Calculated properties

VMoN2 [P-6m2] by phonons alone in r2SCAN, at 300 K -> electron MFP at 300 K from r²SCAN 6.2 nm
KTa(BO3)2 [R-3] by DFT-r2SCAN -> magnetic moment per atom 0.0 μB/atom
InBi3 [P-3m1] by r2SCAN+rVV10 -> compression modulus 34 GPa
MgGa2As2Te2S2 [P-3m1] by a learned potential, on a structure that the potential relaxed and DFT didn't -> MLIP-relaxed volume (no DFT relaxation) 25.17 Å³/atom, formation energy from a machine-learning potential on its own relaxed structure without DFT relaxation -0.658 eV per atom, ML-potential decomposition energy (negative if stable, structure relaxed by the potential and not by DFT) 49 meV per atom
Ca4CrIrV2O12 [P-1] by r2SCAN+U (remark: without LO-TO splitting) -> maximum zone-center phonon frequency (no LO-TO splitting) 760 cm-1
Cs3AlO3 [C2/m] by DFT-r2SCAN -> formation energy -2.1 eV per atom
Ta8MoGa2Sn [Cccm] by DFT-r2SCAN -> ρλ product 13.9 10⁻¹⁶ Ω m², ρ_0λ along the optimal transport axis 12.3 10⁻¹⁶ Ω m², ρ × λ (worst-case axis) 17.1 10⁻¹⁶ Ω m², majority-minus-minority spin polarisation of the current 0.00 %
PbY2Mn3Te14 [P4mm], wavelength: 633, thickness: 10 by r2SCAN+rVV10, from the optical spectrum -> Drude plasma energy ħω_p 5.11 eV
LiScPtSn [F-43m], temperature: 300, grain: 50 by Boltzmann equation in PET-MAD, on a structure that the potential relaxed and DFT didn't -> average lattice thermal conductivity at 300 K from the Boltzmann transport equation with a machine-learned potential 3.56 W/(m K), MLIP-BTE lattice thermal conductivity κ_L in the best-conducting direction at 300 K 3.56 W/(m K), lattice thermal conductivity along the least conductive direction at 300 K (BTE, machine-learned potential) 3.56 W/(m K), lattice thermal conductivity anisotropy ratio κ_max/κ_min at 300 K (BTE, machine-learned potential) 1.00, average lattice thermal conductivity without isotope scattering at 300 K from the Boltzmann transport equation with a machine-learned interatomic potential 3.59 W/(m K), average phonon linewidth-to-frequency ratio at 300 K from the Boltzmann transport equation with a machine-learned interatomic potential 2.81 %
Bi4Pt4O13 [F-43m] by DFT-r2SCAN -> compression modulus 184 GPa
La2IrSi [Amm2] by DFT-r2SCAN -> D_calc 8.18 g/cm^3, energy relative to competing phases 66 meV per atom, E_coh per atom 5.74 eV per atom, DOS at E_F 0.85 per eV per atom
ScHfN2 [R-3m] by DFT-r2SCAN -> elastic shear modulus 186 GPa, modulus of elasticity in tension 444 GPa
(20-21) ZnInON surface [P3m1] by DFT-r2SCAN -> specific surface energy 1.4 J/m2
Ba6Ru2NH12F [P4/mnc] by DFT-HSE06 -> calculated band gap 3.3 eV
AcMg2Si2 [P4/mmm], spin-orbit: if heavy by the bands' velocities (r2SCAN, with PBEsol's spin-orbit correction) -> bare plasma frequency from the r2SCAN functional, after any correction for spin-orbit effects 3.89 eV
GeSbTe3 [R3m] by r2SCAN+D4 -> formation energy -0.1 eV per atom